DFT results

Within r²SCAN, a silicon dangling bond (three carbon neighbors) with added chlorine near the interface between SiO₂ and the polar faces of 4H-SiC (model 3) (0.7 Å into the 4H-SiC from interface 1, the Si face, (0001), of 4H-SiC against SiO2) (remark: one site in one model; the site was built around H, so may be tight; a lower structure may be missing; its depth differs with its charge; not checked against measurements) is found to have a binding energy (positive if bound) relative to a free Cl atom (charge 0 before and after) of 4.55 eV, a binding energy (positive if bound) relative to a free Cl atom (Fermi level at the VBM of 4H-SiC) of 3.48 eV, a binding energy (positive if bound) relative to a free Cl atom (Fermi level at mid-gap of 4H-SiC) of 4.55 eV and a binding energy (positive if bound) relative to a free Cl atom (Fermi level at the CBM of 4H-SiC) of 4.39 eV. the Si dangling bond backed by N_2O, with added Cl, in the interface region of Si₂N₂O on a Si(001) substrate (3.4 Å into the amorphous Si2N2O from interface 2) was studied in HISS (remark: one site in one model; the site was built around H, so may be tight; a lower structure may be missing; not checked against measurements), where its binding energy (positive if bound) relative to a free Cl atom (charge 0 before and after) equals 2.58 eV, its binding energy (positive if bound) relative to a free Cl atom (Fermi level at the VBM of Si) equals 0.59 eV, its binding energy (positive if bound) relative to a free Cl atom (Fermi level at mid-gap of Si) equals 1.29 eV and its binding energy (positive if bound) relative to a free Cl atom (Fermi level at the CBM of Si) equals 2.00 eV. the (V_O + Cl) complex near the interface of a HfO₂/SiO₂ stack on a Si(001) substrate (0.1 Å into the amorphous SiO2 from interface 1, the upper (001) face of Si against SiO2) was studied in HISS (remark: one site in one model; the passivant doesn't stay bonded at the defect; its depth differs with its charge; not checked against measurements), where its binding energy (positive if bound) relative to a free Cl atom (charge -1 before and after) equals 6.66 eV, its binding energy (positive if bound) relative to a free Cl atom (Fermi level at the VBM of Si) equals 3.17 eV, its binding energy (positive if bound) relative to a free Cl atom (Fermi level at mid-gap of Si) equals 3.88 eV and its binding energy (positive if bound) relative to a free Cl atom (Fermi level at the CBM of Si) equals 4.58 eV. Within HISS, an As dangling bond (backed by one Al, one Ga and one In) with added Cl near the interface of Al₂O₃ on As-terminated In₀.₅Ga₀.₅As(001) (1.1 Å into the In0.5Ga0.5As from interface 1, the upper As-terminated (001) face of In0.5Ga0.5As against Al2O3) (remark: one site in one model; the site was built around H, so may be tight; a lower structure may be missing; the passivant doesn't stay bonded at the defect; the defect moves or rebonds away from this site; not checked against measurements) is found to have a binding energy (positive if bound) relative to a free Cl atom (charge 0 before and after) of 3.59 eV, a binding energy (positive if bound) relative to a free Cl atom (Fermi level at the VBM of In0.5Ga0.5As) of 2.92 eV, a binding energy (positive if bound) relative to a free Cl atom (Fermi level at mid-gap of In0.5Ga0.5As) of 3.34 eV and a binding energy (positive if bound) relative to a free Cl atom (Fermi level at the CBM of In0.5Ga0.5As) of 3.53 eV. Within r²SCAN, a V_O–Cl complex near the Al₂SiO₅/GaN(0001) interface (0.8 Å into the amorphous Al2SiO5 from interface 1, the Ga face, (0001), of GaN against Al2SiO5) (remark: one site in one model; a lower structure may be missing; not checked against measurements) is found to have a binding energy (positive if bound) relative to a free Cl atom (Fermi level at the VBM of GaN) of 1.80 eV and a binding energy (positive if bound) relative to a free Cl atom (Fermi level at mid-gap of GaN) of 2.98 eV. Within HSE, a regular Si-Si bond with added Cl near the interface of nitrided SiO2 on Si(001) (1.2 Å into the Si from interface 1) (remark: one site in one model; not checked against measurements) is found to have a binding energy (positive if bound) relative to a free Cl atom (Fermi level at the VBM of Si) of 2.03 eV, a binding energy (positive if bound) relative to a free Cl atom (Fermi level at mid-gap of Si) of 1.58 eV and a binding energy (positive if bound) relative to a free Cl atom (Fermi level at the CBM of Si) of 2.14 eV. an O vacancy with added Cl near the interface of amorphous SiO2 on β-Ga2O3(-201) (1.0 Å into the β-Ga2O3 from interface 1) was studied in HSE (remark: one site in one model; not checked against measurements), where its binding energy (positive if bound) relative to a free Cl atom (charge +1 before and after) equals 4.10 eV, its binding energy (positive if bound) relative to a free Cl atom (charge 0 before and after) equals 2.23 eV, its binding energy (positive if bound) relative to a free Cl atom (Fermi level at the VBM of β-Ga2O3) equals 1.46 eV, its binding energy (positive if bound) relative to a free Cl atom (Fermi level at mid-gap of β-Ga2O3) equals 3.56 eV and its binding energy (positive if bound) relative to a free Cl atom (Fermi level at the CBM of β-Ga2O3) equals 2.23 eV.